| compound | symmetry | method | remark | calculated energy band gap [eV] |
|---|---|---|---|---|
| LiIn2Te3I | No. 8 | PBEsol | - | 1.02 |
| SrPbW2O8 | No. 82 | HSE06 | - | 4.91 |
| BeSiSb2 | Amm2 | HSE06 | doubtful: the cell isn't fully relaxed | 0.00 |
| CaLa2HfO6 | No. 187 | B3PW91 | - | 2.17 |
| C10F8 | P21/c | LDA | - | 2.93 |
| VCrRh10 | Imm2 | OFR2 | - | 0.00 |
| PdInSn | No. 160 | PBEsol+DMFT | - | 0.00 |
| AgCu2PTe4 | No. 121 | HSE06 | - | 0.55 |